Simulation summary

formula	symmetry	method	result	measured
CsAgCu2Cl4 (cesium silver copper chloride)	I222	r2SCAN+rVV10	3p-projected electron count per Cl site in the occupied bands 5.6; band center ε_3p − E_VBM of occupied Cl states -3.79 eV	-
Sr2Ag2SbP	P-6m2	r2SCAN+rVV10	bulk modulus B0 56 GPa	-
InGa14Al	Amm2	r2SCAN meta-GGA	5s-projected local density of states at the Fermi level per eV per indium atom 0.11; 5p-projected local density of states at the Fermi level per eV per indium atom 0.21; 4s-projected local density of states at the Fermi level per eV per gallium atom 0.11; 4p-projected local density of states at the Fermi level per eV per gallium atom 0.24; 3p-projected local density of states at the Fermi level per eV per aluminum atom 0.21	-
Pa2BrCl8	C2/m	r2SCAN+rVV10	electron m* (∥ c) 1.5 m_e	-
ε-FeO(OH)	Pmn21	r2SCAN+U shifted to the HSE06 gap	long-wavelength index of refraction 2.15; high-frequency dielectric constant 4.60; 589 nm refractive index 2.25; long-wavelength Δn 0.081; double refraction for 589 nm light 0.106; V-number 14	FeO(OH) (goethite (α), Pnma): refractive index 2.39 (at 589 nm, anisotropic crystal); FeO(OH) (goethite, Pnma): size of the birefringence 0.14 (at 589 nm, gamma minus alpha)
Au(O2)F	C222_1	r2SCAN+rVV10	me* 1.10 m_e	-
Na4MgSi2Se6	C2	r2SCAN meta-GGA	electron effective mass along the b axis 0.50 m_e; effective mass of electrons at an angle of 5° to [101] 0.65 m_e; me* along [10−1] 4.0 m_e	-
Sr-Pt-Al compound Sr4Pt9Al13	P-6m2	r2SCAN meta-GGA	unscreened free-carrier plasma energy ħω_p 3.77 eV; minimum unscreened ħω_p over polarizations 2.26 eV; energy of the lowest plasmon mode 15.09 eV; −Re(ε)/Im(ε) at a wavelength of 633 nm 0.62; total solar absorptance of an opaque surface 31 %; T_vis of a 10 nm film 31 %	-